DFT results

Ta2WS6 (space group Cm), sheet, 2 layers / PBE+D3(BJ) / average nearest-neighbour interatomic distance: 2.430 Å / out-of-plane distance between the outermost atoms: 9.085 Å / mean spacing of neighbouring layers: 5.952 Å
HfPtSi (space group Pnma), (010) surface, 3.9 Å film / r²SCAN / average nearest-neighbour interatomic distance: 2.538 Å / film thickness t from the outermost nuclear positions: 2.516 Å / smallest interatomic separation: 2.466 Å
Pd (space group Fm-3m), (001) surface, 13.8 Å film / PBE / average nearest-neighbour interatomic distance: 2.774 Å / film thickness t from the outermost nuclear positions: 11.75 Å / smallest interatomic separation: 2.767 Å
Al3NiPt (space group P3m1), (11-20) surface plane, 8.3 Å film / PBE / average nearest-neighbour interatomic distance: 2.469 Å / film thickness t from the outermost nuclear positions: 6.309 Å / smallest interatomic separation: 2.410 Å
2H-PbI2, isolated sheet, 2 layers / PBE+D3(BJ) / average nearest-neighbour interatomic distance: 3.242 Å / out-of-plane distance between the outermost atoms: 10.80 Å / mean spacing of neighbouring layers: 7.003 Å
Li2LuMg (space group Fm-3m), (110) surface plane, 10.0 Å film / PBE / average nearest-neighbour interatomic distance: 2.988 Å / film thickness t from the outermost nuclear positions: 8.673 Å / smallest interatomic separation: 2.863 Å
VLiCs2S4 (space group Fddd), (100) surface plane, 4.4 Å film / PBEsol / average nearest-neighbour interatomic distance: 2.467 Å / film thickness t from the outermost nuclear positions: 4.135 Å / smallest interatomic separation: 2.076 Å
SnNiAg2 (space group Pmn2_1), (100) surface plane, 4.6 Å film / PBEsol / average nearest-neighbour interatomic distance: 2.642 Å / film thickness t from the outermost nuclear positions: 2.534 Å / smallest interatomic separation: 2.590 Å
NiAl6 (space group R-3m), (11-20) surface, 4.2 Å film / PBEsol / average nearest-neighbour interatomic distance: 2.638 Å / film thickness t from the outermost nuclear positions: 2.874 Å / smallest interatomic separation: 2.378 Å
SnSi3CGe3 (space group Cm), (010) surface plane, 9.6 Å film / PBEsol / average nearest-neighbour interatomic distance: 2.166 Å / film thickness t from the outermost nuclear positions: 8.687 Å / smallest interatomic separation: 1.783 Å
GaInP2 (space group P3m1), (11-20) surface plane, 4.0 Å film / PBE / average nearest-neighbour interatomic distance: 2.365 Å / film thickness t from the outermost nuclear positions: 2.636 Å / smallest interatomic separation: 2.314 Å
Al4N3F3 (space group C2), (100) surface, 16.2 Å film / PBEsol / average nearest-neighbour interatomic distance: 1.861 Å / film thickness t from the outermost nuclear positions: 15.55 Å / smallest interatomic separation: 1.799 Å